Hf$_2$(CN$_2$)N$_2$ (space group P$\bar{3}$m1), indium substitutional on hafnium ($\mathrm{In_{Hf}}$) by the study of a defect in DD-RSH-CAM (with r²SCAN's lattice and size correction) => donor ionisation energy E$_C$ − E$_D$ calculated with DD-RSH-CAM 3.18 eV, DD-RSH-CAM acceptor transition level of the defect relative to the valence band maximum 1.14 eV, depth of the deepest CTL from the closest band edge (DD-RSH-CAM functional) 1.14 eV
Sb16Se21S3 (space group P-1), interstitial N by the study of a defect in DD-RSH-CAM (on r²SCAN+rVV10's structures) => donor ionisation energy E$_C$ − E$_D$ calculated with DD-RSH-CAM 1.01 eV, DD-RSH-CAM acceptor transition level of the defect relative to the valence band maximum 0.52 eV, depth of the deepest CTL from the closest band edge (DD-RSH-CAM functional) 0.52 eV
MgCdSi2P4 (space group I-4), interstitial Br by the study of a defect in DD-RSH-CAM (with r²SCAN's lattice and size correction) => donor ionisation energy E$_C$ − E$_D$ calculated with DD-RSH-CAM 0.48 eV, DD-RSH-CAM acceptor transition level of the defect relative to the valence band maximum 1.81 eV, depth of the deepest CTL from the closest band edge (DD-RSH-CAM functional) 0.48 eV
Ag$_2$CdSnSe$_3$S (space group Cm), tin-on-silver antisite defect ($\mathrm{Sn_{Ag}}$) by a hydrogen-like model (on r²SCAN+rVV10's band mass) (remark: a hydrogen-like estimate) => donor ionisation energy E$_C$ − E$_D$ calculated with DD-RSH-CAM 0.01 eV
LiCaAs (space group Pnma), interstitial H by the study of a defect in DD-RSH-CAM (with r²SCAN+rVV10's lattice and size correction) => donor ionisation energy E$_C$ − E$_D$ calculated with DD-RSH-CAM 1.30 eV, DD-RSH-CAM acceptor transition level of the defect relative to the valence band maximum 0.67 eV, depth of the deepest CTL from the closest band edge (DD-RSH-CAM functional) 0.67 eV, DD-RSH-CAM formation energy of H_i⁺ at the VBM referenced to H$_2$ gas 0.97 eV
GaAs (gallium monoarsenide), interstitial phosphorus ($\mathrm{P_{i}}$) by the study of a defect in DD-RSH-CAM (with r²SCAN's lattice and size correction) => donor ionisation energy E$_C$ − E$_D$ calculated with DD-RSH-CAM 0.92 eV, DD-RSH-CAM acceptor transition level of the defect relative to the valence band maximum 1.03 eV, depth of the deepest CTL from the closest band edge (DD-RSH-CAM functional) 0.61 eV
Zn$_4$Se$_3$S (space group P$\bar{4}$3m), interstitial fluorine ($\mathrm{F_{i}}$) by the study of a defect in DD-RSH-CAM (with r²SCAN's lattice and size correction) => donor ionisation energy E$_C$ − E$_D$ calculated with DD-RSH-CAM 2.63 eV, DD-RSH-CAM acceptor transition level of the defect relative to the valence band maximum 0.60 eV, depth of the deepest CTL from the closest band edge (DD-RSH-CAM functional) 0.60 eV
mercury cadmium telluride (HgCdTe$_2$) (space group P$\bar{4}$m2), cadmium-on-tellurium antisite defect ($\mathrm{Cd_{Te}}$) by the study of a defect in DD-RSH-CAM (with r²SCAN+rVV10's lattice and size correction) => donor ionisation energy E$_C$ − E$_D$ calculated with DD-RSH-CAM 0.65 eV, depth of the deepest CTL from the closest band edge (DD-RSH-CAM functional) 0.31 eV
Ga2GeI8 (space group C2/m), interstitial Cl by the study of a defect in DD-RSH-CAM (with r²SCAN+rVV10's lattice and size correction) => donor ionisation energy E$_C$ − E$_D$ calculated with DD-RSH-CAM 1.86 eV, DD-RSH-CAM acceptor transition level of the defect relative to the valence band maximum 1.39 eV, depth of the deepest CTL from the closest band edge (DD-RSH-CAM functional) 1.39 eV
wurtzite ZnTe (space group P63mc), interstitial P by the study of a defect in DD-RSH-CAM (with r²SCAN+rVV10's lattice and size correction) => donor ionisation energy E$_C$ − E$_D$ calculated with DD-RSH-CAM 1.70 eV, DD-RSH-CAM acceptor transition level of the defect relative to the valence band maximum 1.13 eV, depth of the deepest CTL from the closest band edge (DD-RSH-CAM functional) 1.13 eV
bismuth indium oxide (Bi$_3$InO$_6$) (space group R$\bar{3}$), interstitial copper ($\mathrm{Cu_{i}}$) by the study of a defect in DD-RSH-CAM (with r²SCAN's lattice and size correction) => donor ionisation energy E$_C$ − E$_D$ calculated with DD-RSH-CAM 1.04 eV, DD-RSH-CAM acceptor transition level of the defect relative to the valence band maximum 3.14 eV, depth of the deepest CTL from the closest band edge (DD-RSH-CAM functional) 1.62 eV
SnGe$_2$O$_6$ (space group C2/c), germanium-on-tin antisite defect ($\mathrm{Ge_{Sn}}$) by the study of a defect in DD-RSH-CAM (with r²SCAN's lattice and size correction) => donor ionisation energy E$_C$ − E$_D$ calculated with DD-RSH-CAM 4.31 eV, depth of the deepest CTL from the closest band edge (DD-RSH-CAM functional) 2.34 eV
InP (indium monophosphide), phosphorus-on-indium antisite defect ($\mathrm{P_{In}}$) by the study of a defect in DD-RSH-CAM (with r²SCAN+rVV10's lattice and size correction) => donor ionisation energy E$_C$ − E$_D$ calculated with DD-RSH-CAM 0.26 eV, depth of the deepest CTL from the closest band edge (DD-RSH-CAM functional) 0.48 eV
Zn5Al2S8 (space group I-4m2), interstitial Fe by the study of a defect in DD-RSH-CAM (with r²SCAN's lattice and size correction) => donor ionisation energy E$_C$ − E$_D$ calculated with DD-RSH-CAM 0.20 eV, depth of the deepest CTL from the closest band edge (DD-RSH-CAM functional) 0.83 eV
magnesium mercury tin phosphide (MgHgSn$_2$P$_4$) (space group I$\bar{4}$), interstitial copper ($\mathrm{Cu_{i}}$) by a hydrogen-like model (on r²SCAN+rVV10's band mass) (remark: a hydrogen-like estimate) => donor ionisation energy E$_C$ − E$_D$ calculated with DD-RSH-CAM 0.01 eV, depth of the deepest CTL from the closest band edge (DD-RSH-CAM functional) 0.01 eV
InS (indium(II) sulfide) (space group I4/mmm), indium interstitial ($\mathrm{In_{i}}$) by a hydrogen-like model (on r²SCAN's band mass) (remark: a hydrogen-like estimate) => donor ionisation energy E$_C$ − E$_D$ calculated with DD-RSH-CAM 0.00 eV, depth of the deepest CTL from the closest band edge (DD-RSH-CAM functional) 0.01 eV
indium gallium arsenide (InGa$_3$As$_4$) (space group P$\bar{4}$3m), arsenic interstitial ($\mathrm{As_{i}}$) by the study of a defect in DD-RSH-CAM (with r²SCAN+rVV10's lattice and size correction) => donor ionisation energy E$_C$ − E$_D$ calculated with DD-RSH-CAM 0.01 eV, DD-RSH-CAM acceptor transition level of the defect relative to the valence band maximum 1.13 eV, depth of the deepest CTL from the closest band edge (DD-RSH-CAM functional) 0.01 eV
calcium tin oxide (Ca$_6$Sn$_2$O) (space group Fm$\bar{3}$m), tellurium substitutional on tin ($\mathrm{Te_{Sn}}$) by a hydrogen-like model (on r²SCAN's band mass) (remark: a hydrogen-like estimate) => donor ionisation energy E$_C$ − E$_D$ calculated with DD-RSH-CAM 0.00 eV, depth of the deepest CTL from the closest band edge (DD-RSH-CAM functional) 0.01 eV
SbAs$_3$Se$_6$ (space group P2$_1$/m), antimony interstitial ($\mathrm{Sb_{i}}$) by a hydrogen-like model (on r²SCAN+rVV10's band mass) (remark: a hydrogen-like estimate) => donor ionisation energy E$_C$ − E$_D$ calculated with DD-RSH-CAM 0.00 eV
BaIn2O4 (space group P21/c), interstitial Br by the study of a defect in DD-RSH-CAM (with r²SCAN's lattice and size correction) => donor ionisation energy E$_C$ − E$_D$ calculated with DD-RSH-CAM 2.27 eV, DD-RSH-CAM acceptor transition level of the defect relative to the valence band maximum 2.46 eV, depth of the deepest CTL from the closest band edge (DD-RSH-CAM functional) 1.64 eV
W(N$_3$)$_6$ (tungsten hexaazide) (space group P$\bar{3}$), technetium substitutional on tungsten ($\mathrm{Tc_{W}}$) by the study of a defect in DD-RSH-CAM (with r²SCAN+rVV10's lattice and size correction) => donor ionisation energy E$_C$ − E$_D$ calculated with DD-RSH-CAM 3.61 eV, DD-RSH-CAM acceptor transition level of the defect relative to the valence band maximum 2.22 eV, depth of the deepest CTL from the closest band edge (DD-RSH-CAM functional) 1.94 eV
Mg$_3$V$_2$O$_8$ (magnesium orthovanadate) (space group Cmce), tin substitutional on vanadium ($\mathrm{Sn_{V}}$) by the study of a defect in DD-RSH-CAM (with r²SCAN's lattice and size correction) => donor ionisation energy E$_C$ − E$_D$ calculated with DD-RSH-CAM 4.85 eV, DD-RSH-CAM acceptor transition level of the defect relative to the valence band maximum 2.93 eV, depth of the deepest CTL from the closest band edge (DD-RSH-CAM functional) 2.93 eV
As$_{16}$S$_{17}$ (space group P1), interstitial lithium ($\mathrm{Li_{i}}$) by the study of a defect in DD-RSH-CAM (on r²SCAN+rVV10's structures) => donor ionisation energy E$_C$ − E$_D$ calculated with DD-RSH-CAM 0.81 eV, DD-RSH-CAM acceptor transition level of the defect relative to the valence band maximum 2.22 eV, depth of the deepest CTL from the closest band edge (DD-RSH-CAM functional) 0.81 eV
cinnabar (mercury(II) sulfide) (space group P3$_2$21), interstitial oxygen ($\mathrm{O_{i}}$) by the study of a defect in DD-RSH-CAM (with r²SCAN+rVV10's lattice and size correction) => donor ionisation energy E$_C$ − E$_D$ calculated with DD-RSH-CAM 1.65 eV, depth of the deepest CTL from the closest band edge (DD-RSH-CAM functional) 0.66 eV
Bi$_{14}$O$_{20}$(SO$_4$) (space group Cm), magnesium substitutional on bismuth ($\mathrm{Mg_{Bi}}$) by the study of a defect in DD-RSH-CAM (on r²SCAN's structures) => donor ionisation energy E$_C$ − E$_D$ calculated with DD-RSH-CAM 3.27 eV, DD-RSH-CAM acceptor transition level of the defect relative to the valence band maximum 1.40 eV, depth of the deepest CTL from the closest band edge (DD-RSH-CAM functional) 1.40 eV
Zn$_2$Ge$_3$O$_8$ (space group P4$_3$32), gallium substitutional on germanium ($\mathrm{Ga_{Ge}}$) by the study of a defect in DD-RSH-CAM (with r²SCAN's lattice and size correction) => donor ionisation energy E$_C$ − E$_D$ calculated with DD-RSH-CAM 4.77 eV, DD-RSH-CAM acceptor transition level of the defect relative to the valence band maximum 2.56 eV, depth of the deepest CTL from the closest band edge (DD-RSH-CAM functional) 2.56 eV
mercury cadmium selenide (HgCd$_2$Se$_3$) (space group Cc), selenium-on-cadmium antisite defect ($\mathrm{Se_{Cd}}$) by the study of a defect in DD-RSH-CAM (with r²SCAN+rVV10's lattice and size correction) => donor ionisation energy E$_C$ − E$_D$ calculated with DD-RSH-CAM 0.69 eV, depth of the deepest CTL from the closest band edge (DD-RSH-CAM functional) 0.58 eV
Mg$_3$Te$_2$Se (space group Cc), interstitial aluminum ($\mathrm{Al_{i}}$) by the study of a defect in DD-RSH-CAM (with r²SCAN+rVV10's lattice and size correction) => donor ionisation energy E$_C$ − E$_D$ calculated with DD-RSH-CAM 0.69 eV, DD-RSH-CAM acceptor transition level of the defect relative to the valence band maximum 3.34 eV, depth of the deepest CTL from the closest band edge (DD-RSH-CAM functional) 1.54 eV
ZnIn2SnAs4 (space group I-42m), As on In's site by the study of a defect in DD-RSH-CAM (with r²SCAN+rVV10's lattice and size correction) => donor ionisation energy E$_C$ − E$_D$ calculated with DD-RSH-CAM 0.03 eV, depth of the deepest CTL from the closest band edge (DD-RSH-CAM functional) 0.35 eV
alpha-diarsenic triselenide, interstitial palladium ($\mathrm{Pd_{i}}$) by the study of a defect in DD-RSH-CAM (with r²SCAN+rVV10's lattice and size correction) => donor ionisation energy E$_C$ − E$_D$ calculated with DD-RSH-CAM 0.92 eV, depth of the deepest CTL from the closest band edge (DD-RSH-CAM functional) 0.92 eV
4H-zinc monosulfide, interstitial oxygen ($\mathrm{O_{i}}$) by the study of a defect in DD-RSH-CAM (with r²SCAN's lattice and size correction) => donor ionisation energy E$_C$ − E$_D$ calculated with DD-RSH-CAM 3.38 eV, DD-RSH-CAM acceptor transition level of the defect relative to the valence band maximum 2.85 eV, depth of the deepest CTL from the closest band edge (DD-RSH-CAM functional) 1.27 eV
Mg3ZnO4 (space group Cm), interstitial Ag by the study of a defect in DD-RSH-CAM (with r²SCAN's lattice and size correction) => donor ionisation energy E$_C$ − E$_D$ calculated with DD-RSH-CAM 0.71 eV, DD-RSH-CAM acceptor transition level of the defect relative to the valence band maximum 5.71 eV, depth of the deepest CTL from the closest band edge (DD-RSH-CAM functional) 1.47 eV